{"formula": "MgTa2O6", "sg": "P42/mnm", "xc": "hybrid DFT (HSE06)", "enthalpy of formation [eV/atom]": -3.0}
{"formula": "Mo2AlB2", "sg": "P4/mbm", "xc": "DFT (r2SCAN)", "density ρ [g/cm^3]": 7.38, "signed distance to the hull of all other phases (positive above) [meV/atom]": -2, "cohesive energy [eV/atom]": 5.94, "density of states at the Fermi level [per eV per atom]": 0.45}
{"formula": "Dy2O2I", "sg": "P-3m1", "xc": "r2SCAN+rVV10", "density ρ [g/cm^3]": 8.21, "signed distance to the hull of all other phases (positive above) [meV/atom]": 165, "density of states at the Fermi level [per eV per atom]": 0.30}
{"formula": "rhombohedral Ir5Ge3", "sg": "R-3m, #166", "case": "(01-12) face", "xc": "DFT (r2SCAN)", "workfunction [eV]": 5.0}
{"formula": "tetragonal La3RhTe2", "sg": "I4/mmm, #139", "xc": "r2SCAN+rVV10", "density ρ [g/cm^3]": 6.73, "cohesive energy [eV/atom]": 5.35, "density of states at the Fermi level [per eV per atom]": 0.68}
{"formula": "triclinic Bi8Mo4O23(O2)", "sg": "P1, #1", "xc": "r2SCAN+rVV10", "total magnetic moment per atom [μ_B/atom]": 0.0}
{"formula": "trigonal Au2Ti4N3", "sg": "P-3m1, #164", "xc": "DFT (r2SCAN)", "density ρ [g/cm^3]": 9.59, "cohesive energy [eV/atom]": 5.85, "density of states at the Fermi level [per eV per atom]": 0.26}
{"formula": "monoclinic Ge2NbOF7", "sg": "P21, #4", "xc": "hybrid DFT (HSE06)", "calculated band gap [eV]": 4.6}
{"formula": "tetragonal Ba3Pb2O3", "sg": "P4/nmm, #129", "xc": "r2SCAN+rVV10", "total magnetic moment per atom [μ_B/atom]": 0.0}
{"formula": "rhombohedral Rh2Sn3S3", "sg": "R-3, #148", "case": "(01-12) face", "xc": "r2SCAN+rVV10", "remark": "may be polar", "surface energy [J m⁻²]": 1.3}
{"formula": "orthorhombic Ga2IrO6", "sg": "Pnnm, #58", "case": "(1 0 1) face", "xc": "DFT (r2SCAN)", "adsorption energy of intact H2 (r²SCAN) [eV]": -0.11}
{"formula": "rhombohedral NaTa(BO3)2", "sg": "R-3, #148", "case": "(0001) face", "xc": "DFT (r2SCAN)", "remark": "may be polar", "surface energy [J m⁻²]": 1.1}